Simulation summary

Within r2SCAN, In on Sn's site next to Nb on Sn's site in rutile SnO2 (space group P42/mnm) (charge 0) (remark: such values missed their lab check, which had only other elements) is found to have a Sn 3d binding energy shift from the defect-free crystal in the initial-state approximation, for one atom 4.8 Å from the defect centre (lower value of 2 site types at this distance) of -0.25 eV and a Sn 3d BE(defective) − BE(pristine), initial state only, single atom, higher-valued of 2 kinds of site at 4.8 Å from the defect centre of 0.11 eV.